reaction Ni(CH3N(CH3)CH2C(CH3)O)(dmap)* → Ni(dmap)* + CH3N(CH3)CH2C(CH3)O* on Ni/Si-terminated NiSi(111), dmap: 1-dimethylamino-2-propoxide
functional: harmonic transition-state theory on r2SCAN+rVV10//rev-vdW-DF2
remark: the same calculation in rev-vdW-DF2 missed its lab check on barriers; the saddle has no imaginary mode on a rigid slab; the surface itself rearranges; further bonds break past the saddle
log10 of the forward rate constant in s⁻¹ (200 °C): 9.7
log10 of the forward rate constant in s⁻¹ (300 °C): 10.4
log10 of the forward rate constant in s⁻¹ (400 °C): 10.9
log10 of the backward rate constant in s⁻¹ (300 °C, per site at unit coverages): -7.9

gaseous Ru(PhEt)(C4H6), name: (butadiene)(ethylbenzene)ruthenium
functional: ωB97X-D3(BJ)
Hirshfeld charge on the Ru atom: 0.32 e
Hirshfeld charge on the ethylbenzene ligand: -0.01 e
Hirshfeld charge on the butadiene ligand: -0.32 e

HfO₂:Sm (Pca2₁, 18.8% cation-site substitution, 4.69% of O sites vacant for charge balance), unstressed, one Hf₂₆Sm₆O₆₁ special quasi-random structure, single-domain, long axis labelled 1, positive 3 along the polarization relative to the fluorite parent phase
functional: r²SCAN
remark: not checked against measurements; the polar phase is strongly distorted
piezoelectric constant d33: -1.1 pm/V
piezoelectric constant d31: -1.1 pm/V
piezoelectric constant d32: -0.7 pm/V
piezoelectric constant d15: 2.4 pm/V
piezoelectric constant d24: 7.7 pm/V
piezoelectric constant d33,f of a clamped film (along c): -1.47 pm/V

adlayer of MoCp on Mo/N-terminated β-Mo2N(001), cell cross-section 1.08 nm^2
functional: rev-vdW-DF2
remark: not checked against measurements; lies above a mixture of thinner and denser layers in rev-vdW-DF2
mean formation energy per adsorbate (1.9 per nm², against Mo(s), CH4(g) and H2(g)): 4.83 eV

β-silicon nitride, interstitial C atom (Cᵢ), spin-polarized, total moment 1 μB at charge state -1 and 0 μB at charge state -2, not the lowest-energy structure but a metastable one at charge state -1
functional: HISS
remark: such values missed their lab check
relaxation energy (charge -1, from the geometry of charge -2): 1.50 eV
Huang Rhys factor (charge -1, from the geometry of charge -2): 38
effective phonon energy (charge -1, along the -1/-2 configuration coordinate): 35 meV
relaxation energy (charge -2, from the geometry of charge -1): 1.40 eV
Huang Rhys factor (charge -2, from the geometry of charge -1): 25
effective phonon energy (charge -2, along the -1/-2 configuration coordinate): 52 meV

the gas-phase dissociative electron attachment e⁻ + Rh(thd)(CO)2 → Rh(thd)(CO)⁻ + CO, thd: 2,2,6,6-tetramethyl-3,5-heptanedionato
functional: PBE0-D3(BJ)//ωB97X-D3(BJ)
remark: not checked against measurements
thermochemical threshold energy at 0 K: 0.74 eV

CH3CH(CH3)NCCH2 adsorbed on Al/Ni-terminated NiAl(110)
functional: rev-vdW-DF2
remark: this method missed its lab check on binding energies
harmonic free energy of adsorption at 10 Pa (200 °C): -0.36 eV
harmonic free energy of adsorption at 10 Pa (300 °C): -0.06 eV
harmonic free energy of adsorption at 10 Pa (400 °C): 0.25 eV

intermediate in the aqueous cleavage of the Si-Cl bond of Si(SiH3)3-Cl (a cluster model of silicon after a halogen's etch) by H3PO4, 3 further explicit waters, etchant at 1 mol/L, associative path; at this point: adduct
functional: ωB97M-V/SMD//B3LYP-D4
Si-Cl Wiberg bond order (bond to the leaving group): 0.30
intrinsic atomic orbital charge on the central Si: 0.36 e
intrinsic atomic orbital charge on the leaving Cl: -0.68 e
Si-O Wiberg bond order (new bond): 0.45

formation of 2 H* from surface-bound H₂ on the (111) facet of Rh with PF₃ already adsorbed at an areal density of 3.0 nm⁻², cell cross-section 1.01 nm^2
functional: RPBE//rev-vdW-DF2
reverse activation barrier from the separately adsorbed products: 0.49 eV
energy of the transition state relative to the gas-phase reactant: -0.19 eV
energy of the transition state less that on the clean surface, both relative to the gas: 0.01 eV

Nb(110) with a terrace F coverage of 0.8 nm⁻², etch step *NbF2 + *F → NbF3(g) (the Nb is an adatom, and takes F from the terrace), 1.23 nm^2 surface supercell
functional: transition-state theory on RPBE//r2SCAN+rVV10
remark: not checked against measurements; the products lie above the transition state
log10 of the rate constant of crossing the barrier in s⁻¹ (25 °C): 3.3
log10 of the rate constant of crossing the barrier in s⁻¹ (250 °C): 7.6
log10 of the rate constant of crossing the barrier in s⁻¹ (600 °C): 9.8

free-standing (001)-oriented anatase TiO₂ film (I41/amd, 6 cation layers thick), in-plane lattice constants optimized, areas taken before relaxation, unpassivated
functional: LDA on r2SCAN+rVV10 geometries
remark: not checked against measurements
surface energy (mean of both faces): 1.01 J/m²
magnitude of the difference between its faces' vacuum levels: 0.00 eV

amorphous HfO2 with 6.7 OH per nm², reaction O-H* + HfCp(NMe2)3 → O-Hf(C5H5)(NMe2)2* + HNMe2 (HfCp(NMe2)3 = (cyclopentadienyl)tris(dimethylamido)hafnium) at a full inhibitor layer of isopropanol (bound by iPrOH + OH* → C3H7O* + H2O; 5.0 per nm²), less one molecule per cell,, 1.19 nm² cell, gas at 10 Pa
functional: transition-state theory on rev-vdW-DF2//r2SCAN+rVV10
remark: not checked against measurements; from a constrained structure, not a true saddle; one patch of a glass that a learned potential made; the final products' energy is unknown; with estimated vibrations
log10 of the net rate per site in s⁻¹, ignoring competing reactions (150 °C): -52.8
log10 of the net rate per site in s⁻¹, ignoring competing reactions (250 °C): -44.1
log10 of the net rate per site in s⁻¹, ignoring competing reactions (350 °C): -38.2